Calculated properties

We ran DFT-r2SCAN on Cs2Li2Ge4Ta2O15 (R32) and found that its density is 4.98 g cm⁻³, its decomposition energy (negative if stable) is 76 meV per atom and its energy of cohesion is 5.41 eV per atom.
We ran DFT-r2SCAN on La4Ga6O15 (Ima2) and found that its density is 5.94 g cm⁻³, its decomposition energy (negative if stable) is 12 meV per atom and its energy of cohesion is 5.79 eV per atom.
We ran DFT-r2SCAN on ZrLi2N2 (P6_3mc) and found that its density is 4.25 g cm⁻³ and its energy of cohesion is 4.82 eV per atom.
When InRh6Ru9MgLa3As48 (R-3) is calculated with DFT-r2SCAN, the density is 7.47 g cm⁻³, the decomposition energy (negative if stable) is 38 meV per atom, the energy of cohesion is 4.11 eV per atom and the DOS(E_F) is 0.02 per eV per atom.
We ran r2SCAN+U on Ni2MgO3 (Immm) and found that its density is 5.72 g cm⁻³ and its decomposition energy (negative if stable) is 3 meV per atom.
When Y2Ge3O9 (P63/m) is calculated with DFT-r2SCAN, the density is 4.43 g cm⁻³, the decomposition energy (negative if stable) is 103 meV per atom and the energy of cohesion is 5.78 eV per atom.
When Ga4Zn2Ir2Co3 (P-3m1) is calculated with DFT-PBEsol, the density is 11.00 g cm⁻³, the decomposition energy (negative if stable) is 85 meV per atom and the DOS(E_F) is 0.63 per eV per atom.
We ran DFT-r2SCAN on AgLu7Ge4O20 (P-1) and found that its density is 7.57 g cm⁻³ and its energy of cohesion is 6.11 eV per atom.
When GaHg2AgS4 (P4_2/n) is calculated with DFT-r2SCAN, the density is 5.05 g cm⁻³ and the energy of cohesion is 2.68 eV per atom.
We ran DFT-r2SCAN on Ag4In3 (I4/mmm) and found that its density is 9.19 g cm⁻³, its decomposition energy (negative if stable) is 44 meV per atom, its energy of cohesion is 2.68 eV per atom and its DOS(E_F) is 0.29 per eV per atom.
When LaCa4Sr8Ba4AsS16 (I4/m) is calculated with r2SCAN+rVV10, the density is 3.77 g cm⁻³, the decomposition energy (negative if stable) is 46 meV per atom and the energy of cohesion is 5.04 eV per atom.
We ran r2SCANh on Sb32O47Te (P1) and found that its density is 5.43 g cm⁻³.
When BaPbAl4O14B4 (P2_1/m) is calculated with DFT-r2SCAN, the density is 3.96 g cm⁻³ and the energy of cohesion is 6.31 eV per atom.
We ran r2SCAN+rVV10 on Hg2CuCsSi2Te6 (P-1) and found that its density is 5.75 g cm⁻³, its decomposition energy (negative if stable) is 58 meV per atom and its energy of cohesion is 2.86 eV per atom.
When LiAg24Sr7F48 (Cmm2) is calculated with DFT-HSE06, the density is 4.92 g cm⁻³ and the decomposition energy (negative if stable) is 40 meV per atom.
When AgC4N3 (Pc) (NSP calculation) is calculated with r2SCAN+D4, the density is 2.74 g cm⁻³.